Calculated properties

crystal  space group  case  method  remark  result
Zr3Ti4N7  C2/m  -  PET-OMAD-S (machine-learned potential)  -  lowest optical phonon frequency at Γ (imaginary shown as negative) 127.3 cm^-1
Ta2Nb3N5  P-6m2  -  LDA  -  D(E) averaged from about 0.2 eV below to about 0.2 eV above E_F 0.083 states/eV per atom
rhombohedral BiAlO3  R3c  at 10 GPa  PET-OMat-S (machine-learned potential)  -  atomic volume 10.7 Å^3/atom
CrRh3Pb3Sn2  Fmmm  -  PBE  -  net magnetization 0.36 μB per atom
Na2NbBiO6  R-3  -  PBEsol  -  theoretical lowest direct bandgap 1.553 eV
NbW  R-3m  -  PBE  -  density ρ 13.11 g/cc; mean nearest-neighbor separation 2.816 angstrom; a 2.816 angstrom; cell parameter along the c axis 15.31 angstrom; min. NN distance for W 2.816 angstrom
Sr2ZnMoO6  Fm-3m  -3% isotropic strain within the (110) plane  HSE06@PBE  -  theoretical lowest direct bandgap 4.121 eV
HfTiO4  Pmmn  10 GPa  PBE  doubtful  hole effective mass (harmonic mean over directions) 1.108 m_e